When a neutral Si vacancy in CoSi2 in I4/mmm (under -1.2% of biaxial strain in the (001) plane, 24-atom cell) is calculated with SCAN, the DOS within ~0.4 eV of EF is 0.416 states/eV per atom. When the neutral Ta vacancy (site 2 of 3) in trigonal TaSiC₂ in No. 156 (36-atom supercell, referenced to the pure elements) is calculated with DFT-LDA, the defect formation energy is 4.3 eV.